Simulation summary

| Formula | Symmetry | Functional | Result |
|---|---|---|---|
| trigonal Mg₆Ag₂Zn | P-3m1 | r2SCAN | absorption of a small sphere in water (400 to 700 nm) 8.1 μm²/μm³; absorption of a small sphere in water (700 to 1350 nm) 2.3 μm²/μm³ |
| AgZn2GaTe4 | I-42m | r2SCAN+rVV10 | electron mass (in the ab plane) 0.11 m_e; electron mass (along c) 0.11 m_e |